Calculated properties

r2SCAN+D3(BJ)+SOC predicts that the (101) surface of La2Au2Al (P4/mbm) (10.8 Å film) (remark: doubtful: it includes the strain energy of another functional's geometry) has a surface energy of 1.24 J/m2.
r²SCAN predicts that hexagonal NaGeP (P6_3mc, no. 186) has a calculated widest gap near the Fermi level of 0.841 eV and a calculated gap between filled and empty levels of 0.841 eV.